Calculated properties

Pb<sub>7</sub>Bi<sub>4</sub>Se<sub>13</sub> (space group No. 12) (uniaxial [100] strain of +1%, laterally clamped) was studied in PBEsol, where its mean distance to the nearest neighbour equals 2.896 Å, its shortest distance from Se to its first shell of neighbours equals 2.779 Å and its longest distance from Se to its first shell of neighbours equals 3.613 Å.
Within r2SCAN, TiTa2NbC4 (space group Cmmm) (+6.75% shear strain between [100] and [001]) is found to have a mean distance to the nearest neighbour of 2.140 Å, a shortest distance from Ta to its first shell of neighbours of 2.146 Å and a longest distance from Ta to its first shell of neighbours of 2.296 Å.
Within PBE, a 2D form of Ga<sub>2</sub>SbPSe<sub>6</sub> is found to have a mean distance to the nearest neighbour of 2.452 Å, a height between the outermost atoms of 3.632 Å, a lattice constant a of 6.643 Å and a mean distance from the Ga site to its 6 nearest neighbours of 2.662 Å.
Pb<sub>4</sub>SnSe<sub>5</sub> (space group No. 139) (+1.5% shear deformation between [100] and [001]) was studied in LDA, where its mean distance to the nearest neighbour equals 2.989 Å, its shortest distance from Sn to its first shell of neighbours equals 2.946 Å and its longest distance from Sn to its first shell of neighbours equals 3.008 Å.
H<sub>2</sub>ZnSiO<sub>4</sub> (space group No. 6) (at the lattice parameters of H<sub>2</sub>CdSiO<sub>4</sub>) was studied in PBEsol, where its mean distance to the nearest neighbour equals 1.404 Å and its mean distance from the Zn site to its 14 nearest neighbours equals 2.495 Å.
ZrGeO<sub>4</sub> (zirconium orthogermanate) (space group No. 12) (at the lattice parameters of ZrTiO<sub>4</sub>) was studied in PBEsol, where its mean distance to the nearest neighbour equals 1.898 Å and its mean distance from the Ge site to its 6 nearest neighbours equals 1.983 Å.
Within PBE, YIn<sub>3</sub>N<sub>4</sub> (space group No. 65) ((100) biaxial strain, ε<sub>∥</sub> = +1.5%, ε<sub>⊥</sub> = 0) is found to have a mean distance to the nearest neighbour of 2.385 Å, a shortest distance from N to its first shell of neighbours of 2.355 Å and a longest distance from N to its first shell of neighbours of 2.446 Å.
A 2D form of SnGeIn<sub>4</sub>Te<sub>8</sub> was studied in PBE, where its mean distance to the nearest neighbour equals 2.941 Å, its height between the outermost atoms equals 10.61 Å, its lattice constant a equals 4.323 Å, its lattice constant b equals 7.446 Å and its mean distance from the In site to its 6 nearest neighbours equals 3.057 Å.
InAlAsP (space group No. 31) (at the lattice parameters of InGaAsP) was studied in PBEsol, where its mean distance to the nearest neighbour equals 2.426 Å and its mean distance from the Al site to its 4 nearest neighbours equals 2.438 Å.
SnSiGe2 (space group Pm) (+3% shear strain between [001] and [010]) was studied in PBE, where its mean distance to the nearest neighbour equals 2.485 Å, its shortest distance from Sn to its first shell of neighbours equals 2.627 Å and its longest distance from Sn to its first shell of neighbours equals 2.701 Å.
MgSc<sub>2</sub>C<sub>2</sub> (space group No. 187) ((0001) biaxial strain, ε<sub>∥</sub> = +1%, ε<sub>⊥</sub> = 0) was studied in PBE, where its mean distance to the nearest neighbour equals 2.211 Å, its shortest distance from Sc to its first shell of neighbours equals 2.168 Å and its longest distance from Sc to its first shell of neighbours equals 2.501 Å.
Within rVV10, WS<sub>2</sub> (tungsten(IV) sulfide) (space group No. 194) (at the lattice parameters of WSe<sub>2</sub>) is found to have a mean distance to the nearest neighbour of 2.476 Å and a mean distance from the S site to its 3 nearest neighbours of 2.476 Å.
ordered InP<sub>0.5</sub>As<sub>0.5</sub> (space group No. 115) (+4.5% shear deformation between [110] and [001]) was studied in PBEsol, where its mean distance to the nearest neighbour equals 2.565 Å, its shortest distance from As to its first shell of neighbours equals 2.607 Å and its longest distance from As to its first shell of neighbours equals 2.633 Å.
Within PBE, ordered Ge<sub>0.5</sub>Si<sub>0.5</sub>O<sub>2</sub> (space group No. 9) (ε<sub>biax</sub> = +1.6% in the (001) plane) (remark: doubtful) is found to have a mean distance to the nearest neighbour of 1.663 Å, a shortest distance from O to its first shell of neighbours of 1.637 Å and a longest distance from O to its first shell of neighbours of 1.773 Å.
Within PBE, a 2D form of Sn<sub>2</sub>GeS<sub>6</sub> is found to have a mean distance to the nearest neighbour of 2.483 Å, a height between the outermost atoms of 2.899 Å, a lattice constant a of 6.258 Å and a mean distance from the S site to its 3 nearest neighbours of 2.542 Å.
Within PBE, a 2D form of GeBi<sub>2</sub>Te<sub>4</sub> (under an in-plane biaxial strain of +1%) is found to have a mean distance to the nearest neighbour of 3.047 Å, a height between the outermost atoms of 11.22 Å, a shortest distance from Te to its first shell of neighbours of 2.870 Å and a longest distance from Te to its first shell of neighbours of 3.345 Å.